Calculated properties

HSEsol run on Bi2SSe2, free-standing 2D crystal finished: valence band maximum below the vacuum level = 6.55 eV